First-principles data

With transition-state theory on rev-vdW-DF2//r²SCAN+rVV10, we obtain for the reaction O-H* + InMe3 → O-InMe2* + CH4 (first ligand exchange) on hydroxylated α-Al2O3(0001) with 5.1 terminal and 5.1 bridging OH per nm² (simulation cell of area 1.37 nm²) (remark: r2SCAN+rVV10 missed its lab check on barriers) a base-10 logarithm of the forward reaction rate (s⁻¹ per vacant site) for the gaseous reactant at 1 Torr and 100 °C of 3.1, a base-10 logarithm of the forward reaction rate (s⁻¹ per vacant site) for the gaseous reactant at 1 Torr and 200 °C of 2.3, a base-10 logarithm of the forward reaction rate (s⁻¹ per vacant site) for the gaseous reactant at 1 Torr and 300 °C of 1.8, a base-10 logarithm of the forward reaction rate (s⁻¹ per vacant site) for the gaseous reactant at 1 Torr and 400 °C of 1.5, a log10(k/s⁻¹) from the adsorbed state at 100 °C of 7.6 and a log10(k/s⁻¹) from the adsorbed state at 200 °C of 8.6.
Calculations on the reaction O-GaEt2* + N2O → O-GaEt(OEt)* + N2 (oxidant's insertion; following O-H* + GaEt3 → O-GaEt2* + C2H6; the grafted Ga is bonded to one O and one OH of the surface) on α-cristobalite SiO2(101) at a hydroxyl coverage of 4.9 nm⁻² (one OH per silanol Si) (simulation cell of area 1.63 nm²) with transition-state theory on r²SCAN+rVV10 (remark: not checked against measurements) yield a base-10 logarithm of the forward reaction rate (s⁻¹ per vacant site) for the gaseous reactant at 1 Torr and 100 °C of -17.8, a base-10 logarithm of the forward reaction rate (s⁻¹ per vacant site) for the gaseous reactant at 1 Torr and 200 °C of -13.3, a base-10 logarithm of the forward reaction rate (s⁻¹ per vacant site) for the gaseous reactant at 1 Torr and 300 °C of -10.3, a base-10 logarithm of the forward reaction rate (s⁻¹ per vacant site) for the gaseous reactant at 1 Torr and 400 °C of -8.2, a log10(k/s⁻¹) from the adsorbed state at 100 °C of -11.2 and a log10(k/s⁻¹) from the adsorbed state at 200 °C of -6.2.
Calculations on the etch step (*Ge)2GeCl2 + HCl(g) → (*Ge)GeCl3 + *GeH (HCl breaking the Ge-Ge back bond; once the site has reacted with 1 HCl) on H-Ge(111) surface with each top Ge atom singly terminated (in-plane cell area of 1.25 nm²) with transition-state theory on rev-vdW-DF2//r²SCAN+rVV10 (remark: r2SCAN+rVV10 missed its lab check on barriers) yield a base-10 logarithm of the reaction rate in s⁻¹ per unoccupied site, starting from the gaseous reactant at 1 Torr and 25 °C of -18.3, a base-10 logarithm of the reaction rate in s⁻¹ per unoccupied site, starting from the gaseous reactant at 1 Torr and 250 °C of -9.0, a base-10 logarithm of the reaction rate in s⁻¹ per unoccupied site, starting from the gaseous reactant at 1 Torr and 600 °C of -3.9, a log10(k/s⁻¹) for barrier crossing from the adsorbed state at 25 °C of -12.9 and a log10(k/s⁻¹) for barrier crossing from the adsorbed state at 250 °C of -2.1.
With transition-state theory on r²SCAN+rVV10, we obtain for the reaction N-SiH(NMe2)2* + NH2 → N-SiH(NMe2)(NMeCH2)* + NH3 (hydrogen abstraction by a radical; following N-H* + SiH(NMe2)3 → N-SiH(NMe2)2* + HNMe2; the grafted Si is bonded to one NH of the surface) on β-Si3N4(0001) with 6.0 NH2 and 6.0 NH per nm² (1.50 nm² cell) (remark: not checked against measurements; a lower path may exist) a base-10 logarithm of the forward reaction rate (s⁻¹ per vacant site) for the gaseous reactant at 1 Torr and 100 °C of 4.9, a base-10 logarithm of the forward reaction rate (s⁻¹ per vacant site) for the gaseous reactant at 1 Torr and 200 °C of 4.6, a base-10 logarithm of the forward reaction rate (s⁻¹ per vacant site) for the gaseous reactant at 1 Torr and 300 °C of 4.4 and a base-10 logarithm of the forward reaction rate (s⁻¹ per vacant site) for the gaseous reactant at 1 Torr and 400 °C of 4.3.
With transition-state theory on HSE06-D3(BJ)//r²SCAN+rVV10, we obtain for the ligand transfer Cl* + Zn(C2H5)2 → C2H5* + ZnCl(C2H5), which hands C2H5 to a top La atom (originally bonded to 8 Cl) on (10-10) facet of LaCl3 (cell area 1.96 nm²) (remark: r2SCAN+rVV10 missed its lab check on barriers; a lower path may exist; the products lie above the transition state) a log10 of the rate per vacant site in s⁻¹ for barrier crossing from the gas phase, 1 Torr and 150 °C of -3.3, a log10 of the rate per vacant site in s⁻¹ for barrier crossing from the gas phase, 1 Torr and 250 °C of -2.5, a log10 of the rate per vacant site in s⁻¹ for barrier crossing from the gas phase, 1 Torr and 350 °C of -1.9, a log10(k/s⁻¹) from the adsorbed state at 150 °C of -1.2, a log10(k/s⁻¹) from the adsorbed state at 250 °C of 1.5 and a log10(k/s⁻¹) from the adsorbed state at 350 °C of 3.4.
Calculations on the reaction NH3 → NH2* + H* (dissociative adsorption) on bare InP(110) (1.47 nm² cell) with transition-state theory on ωB97M-V//r²SCAN+rVV10 (remark: r2SCAN+rVV10 missed its lab check on barriers) yield a log₁₀ of the rate of crossing the barrier from the gas, per free site, in s⁻¹, at p = 1 Torr and T = 300 °C of -5.3, a log₁₀ of the rate of crossing the barrier from the gas, per free site, in s⁻¹, at p = 1 Torr and T = 400 °C of -4.2, a log10(k/s⁻¹) from the adsorbed state at 100 °C of -14.5, a log10(k/s⁻¹) from the adsorbed state at 200 °C of -8.9, a log10(k/s⁻¹) from the adsorbed state at 300 °C of -5.2 and a log10(k/s⁻¹) from the adsorbed state at 400 °C of -2.5.
With transition-state theory on ωB97M-V//r²SCAN+rVV10, we obtain for the reaction SiH2Cl2(g) + NH2* → NH(SiH2Cl)* + HCl(g) (exchange with a surface group; the two bonds swap partners) at a surface Ga atom on otherwise clean GaN(10-10) surface (N-H at a neighbouring site, 1.32 nm² periodic surface cell) (remark: not checked against measurements; a barrierless path may exist; a lower path may exist; the products lie above the transition state) a log₁₀ of the rate of crossing the barrier from the gas, per free site, in s⁻¹, at p = 1 Torr and T = 1100 °C of 4.4, a log10(k/s⁻¹) from an intermediate at 700 °C of 6.8, a log10(k/s⁻¹) from an intermediate at 900 °C of 8.1 and a log10(k/s⁻¹) from an intermediate at 1100 °C of 9.0.
With transition-state theory on r²SCAN+rVV10, we obtain for the etch step Br2(g) → Br (on 1 S) + Br (on 2 Zn) (Br2 breaking its Br-Br bond) on adsorbate-free zinc-blende ZnS(110) surface (cell area 1.22 nm²) (remark: not checked against measurements; a lower path may exist) a log10 of the rate per vacant site in s⁻¹ for barrier crossing from the gas phase, 1 Torr and 600 °C of 4.4, a log10(k/s⁻¹) from the adsorbed state at 25 °C of 5.5, a log10(k/s⁻¹) from the adsorbed state at 250 °C of 8.7 and a log10(k/s⁻¹) from the adsorbed state at 600 °C of 10.3.
With transition-state theory on rev-vdW-DF2//r²SCAN+rVV10, we obtain for the reaction SiH4(g) → SiH3* + H* (dissociative adsorption) at the two atoms of one dimer (bare Ge and bare Ge) on adsorbate-free Si(001)-(2×1) surface whose three outermost layers are germanium (surface supercell of 2.36 nm²) (remark: r2SCAN+rVV10 missed its lab check on barriers) a log₁₀ of the rate of crossing the barrier from the gas, per free site, in s⁻¹, at p = 1 Torr and T = 400 °C of -0.6, a log₁₀ of the rate of crossing the barrier from the gas, per free site, in s⁻¹, at p = 1 Torr and T = 600 °C of 0.4, a log₁₀ of the rate of crossing the barrier from the gas, per free site, in s⁻¹, at p = 1 Torr and T = 800 °C of 1.1, a log₁₀ of the rate of crossing the barrier from the gas, per free site, in s⁻¹, at p = 1 Torr and T = 1000 °C of 1.6, a log10(k/s⁻¹) from the adsorbed state at 400 °C of 6.1 and a log10(k/s⁻¹) from the adsorbed state at 600 °C of 7.5.
With transition-state theory on r²SCAN+rVV10, we obtain for the reaction SiH4(g) → SiH3* + H* (dissociative adsorption) at the two atoms of one dimer (bare Si and bare Si) on 3C-SiC(001)-2×1 with H on all other surface sites (surface supercell of 1.52 nm²) (remark: this method missed its lab check on barriers) a log₁₀ of the rate of crossing the barrier from the gas, per free site, in s⁻¹, at p = 1 Torr and T = 1100 °C of 4.1, a log₁₀ of the rate of crossing the barrier from the gas, per free site, in s⁻¹, at p = 1 Torr and T = 1350 °C of 4.0, a log₁₀ of the rate of crossing the barrier from the gas, per free site, in s⁻¹, at p = 1 Torr and T = 1600 °C of 4.0, a log10(k/s⁻¹) from the adsorbed state at 1100 °C of 12.1 and a log10(k/s⁻¹) from the adsorbed state at 1350 °C of 12.1.
With transition-state theory on HSE06-D3(BJ)//r²SCAN+rVV10, we obtain for the reaction Sb(CH3)3(g) → Sb(CH3)2* + CH3* (dissociative adsorption) at the two atoms of one dimer (bare As and bare As) on pristine GaAs(001) c(4×4)β (central member of a block of dimers, supercell area 1.28 nm²) (remark: r2SCAN+rVV10 missed its lab check on barriers; one fragment hasn't reached its own site) a log₁₀ of the rate of crossing the barrier from the gas, per free site, in s⁻¹, at p = 1 Torr and T = 400 °C of -10.7, a log₁₀ of the rate of crossing the barrier from the gas, per free site, in s⁻¹, at p = 1 Torr and T = 550 °C of -8.2, a log₁₀ of the rate of crossing the barrier from the gas, per free site, in s⁻¹, at p = 1 Torr and T = 700 °C of -6.5, a log10(k/s⁻¹) from the adsorbed state at 400 °C of -4.1, a log10(k/s⁻¹) from the adsorbed state at 550 °C of -0.8 and a log10(k/s⁻¹) from the adsorbed state at 700 °C of 1.5.
Calculations on the reaction H2(g) → H* + H* (dissociative adsorption) at the two atoms of one dimer (bare As and bare As) on InAs(001)-β2(2×4), clean (for a top dimer in a 2.96 nm² periodic cell) with transition-state theory on RPBE//r²SCAN+rVV10 (remark: r2SCAN+rVV10 missed its lab check on barriers) yield a log₁₀ of the rate of crossing the barrier from the gas, per free site, in s⁻¹, at p = 1 Torr and T = 400 °C of -11.8, a log₁₀ of the rate of crossing the barrier from the gas, per free site, in s⁻¹, at p = 1 Torr and T = 550 °C of -8.8 and a log₁₀ of the rate of crossing the barrier from the gas, per free site, in s⁻¹, at p = 1 Torr and T = 700 °C of -6.7.
With transition-state theory on ωB97M-V//r²SCAN+rVV10, we obtain for the reaction O-ZnEt* + H2O → O-Zn(OH)* + C2H6 (co-reactant's ligand exchange; following O-H* + ZnEt2 → O-ZnEt* + C2H6; the grafted Zn is bonded to one O and one OH of the surface) on hydroxylated m-HfO2(-111), OH_t = 2.3 nm⁻² and OH_br = 2.3 nm⁻² (t = terminal, br = bridging) (surface supercell of 1.31 nm²) (remark: r2SCAN+rVV10 missed its lab check on barriers; a higher saddle may lie on the way) a log₁₀ of the rate of crossing the barrier from the gas, per free site, in s⁻¹, at p = 1 Torr and T = 300 °C of 3.5, a log₁₀ of the rate of crossing the barrier from the gas, per free site, in s⁻¹, at p = 1 Torr and T = 400 °C of 3.3, a log10(k/s⁻¹) from the adsorbed state at 100 °C of -1.3, a log10(k/s⁻¹) from the adsorbed state at 200 °C of 1.8, a log10(k/s⁻¹) from the adsorbed state at 300 °C of 3.8 and a log10(k/s⁻¹) from the adsorbed state at 400 °C of 5.2.
Calculations on the reaction C2H2(g) → C2H2* (addition to dangling bonds; one C atom bonds to the bare site) at a bare C atom on otherwise H-terminated (110) face of diamond (next to one H-capped C atom, supercell area 1.07 nm²) with transition-state theory on r²SCAN+rVV10 (remark: this method missed its lab check on barriers) yield a base-10 logarithm of the forward reaction rate (s⁻¹ per vacant site) for the gaseous reactant at 1 Torr and 700 °C of 1.3, a base-10 logarithm of the forward reaction rate (s⁻¹ per vacant site) for the gaseous reactant at 1 Torr and 900 °C of 1.6 and a base-10 logarithm of the forward reaction rate (s⁻¹ per vacant site) for the gaseous reactant at 1 Torr and 1100 °C of 1.9.
Calculations on the reaction SbH3(g) → SbH2* + H* (dissociative adsorption) at the two atoms of the upper terrace's last dimer (bare Si and bare Si) on Si(001)-(2×1):H surface with SB steps of the rebonded type, bare only at the reaction site (surface supercell of 4.73 nm²) with transition-state theory on rev-vdW-DF2//r²SCAN+rVV10 (remark: r2SCAN+rVV10 missed its lab check on barriers; a barrierless path may exist; a lower path may exist) yield a log₁₀ of the rate of crossing the barrier from the gas, per free site, in s⁻¹, at p = 1 Torr and T = 400 °C of 3.9, a log₁₀ of the rate of crossing the barrier from the gas, per free site, in s⁻¹, at p = 1 Torr and T = 600 °C of 3.7, a log₁₀ of the rate of crossing the barrier from the gas, per free site, in s⁻¹, at p = 1 Torr and T = 800 °C of 3.5, a log₁₀ of the rate of crossing the barrier from the gas, per free site, in s⁻¹, at p = 1 Torr and T = 1000 °C of 3.5, a log10(k/s⁻¹) from the adsorbed state at 400 °C of 11.9 and a log10(k/s⁻¹) from the adsorbed state at 600 °C of 12.1.
With transition-state theory on HSE06-D3(BJ)//r²SCAN+rVV10, we obtain for the reaction HCl(g) → Cl* + H* (dissociative adsorption; Cl goes to the In adatom and H to the In rest atom) at an adatom and the nearest rest atom (bare In and bare In) on bare InN(0001)-2×2 surface with In adatoms (surface supercell of 1.30 nm²) (remark: r2SCAN+rVV10 missed its lab check on barriers; a barrierless path may exist; the path was followed in a higher electronic state) a log₁₀ of the rate of crossing the barrier from the gas, per free site, in s⁻¹, at p = 1 Torr and T = 400 °C of 3.4, a log₁₀ of the rate of crossing the barrier from the gas, per free site, in s⁻¹, at p = 1 Torr and T = 550 °C of 3.4 and a log₁₀ of the rate of crossing the barrier from the gas, per free site, in s⁻¹, at p = 1 Torr and T = 700 °C of 3.4.
Calculations on the etch step (*O)Si(OH)3 + H2O(g) → *OH + Si(OH)4(g) (H2O breaking the last Si-O back bond; once the site has reacted with 2 H2O) on amorphous Si2N2O with 1.7 NH2, 3.4 OH and 3.4 NH per nm² (at the Si that starts bonded to O at 1.62, O at 1.63, O at 1.63 and O at 1.68 Å, whose 1.68 Å bond breaks, 1.18 nm² cell) with transition-state theory on r²SCAN+rVV10 (remark: this method missed its lab check on barriers; a higher saddle may lie on the way; its edge-sharing tetrahedra may be unusually reactive; one patch of a glass that a learned potential made; one site of one small amorphous model; the surface is metastable, as it has a lower form) yield a base-10 logarithm of the reaction rate in s⁻¹ per unoccupied site, starting from the gaseous reactant at 1 Torr and 25 °C of -8.9, a base-10 logarithm of the reaction rate in s⁻¹ per unoccupied site, starting from the gaseous reactant at 1 Torr and 250 °C of -4.3, a base-10 logarithm of the reaction rate in s⁻¹ per unoccupied site, starting from the gaseous reactant at 1 Torr and 600 °C of -1.7, a log10(k/s⁻¹) for barrier crossing from the adsorbed state at 25 °C of -8.1, a log10(k/s⁻¹) for barrier crossing from the adsorbed state at 250 °C of 0.7 and a log10(k/s⁻¹) for barrier crossing from the adsorbed state at 600 °C of 5.4.
Calculations on the reaction Zn(C2H5)2(g) + NH2* → NH(ZnC2H5)* + C2H6(g) (exchange with a surface group; the two bonds swap partners) at a surface Al atom on otherwise clean AlN(10-10) (next to one H-capped N atom, supercell area 1.23 nm²) with transition-state theory on rev-vdW-DF2//r²SCAN+rVV10 (remark: not checked against measurements; a barrierless path may exist; a higher saddle may lie on the way; a lower path may exist; the products lie above the transition state; the saddle covers only a later part of the step) yield a base-10 logarithm of the forward reaction rate (s⁻¹ per vacant site) for the gaseous reactant at 1 Torr and 1350 °C of 4.2, a base-10 logarithm of the forward reaction rate (s⁻¹ per vacant site) for the gaseous reactant at 1 Torr and 1600 °C of 3.6, a log10 of the rate constant of crossing the barrier in s⁻¹ from the start of the path at 1100 °C of 9.6, a log10 of the rate constant of crossing the barrier in s⁻¹ from the start of the path at 1350 °C of 10.1 and a log10 of the rate constant of crossing the barrier in s⁻¹ from the start of the path at 1600 °C of 10.5.
With transition-state theory on ωB97M-V//r²SCAN+rVV10, we obtain for the ligand transfer F* + TiCl4 → Cl* + TiFCl3, which hands Cl to a top Zr atom (originally bonded to 6 F) on β-ZrF4(-111) surface (cell area 1.80 nm²) (remark: r2SCAN+rVV10 missed its lab check on barriers; a higher saddle may lie on the way; the products lie above the transition state) a log10 of the rate per vacant site in s⁻¹ for barrier crossing from the gas phase, 1 Torr and 150 °C of 3.0, a log10 of the rate per vacant site in s⁻¹ for barrier crossing from the gas phase, 1 Torr and 250 °C of 2.6, a log10 of the rate per vacant site in s⁻¹ for barrier crossing from the gas phase, 1 Torr and 350 °C of 2.3, a log10(k/s⁻¹) from the adsorbed state at 150 °C of 8.8, a log10(k/s⁻¹) from the adsorbed state at 250 °C of 9.4 and a log10(k/s⁻¹) from the adsorbed state at 350 °C of 9.8.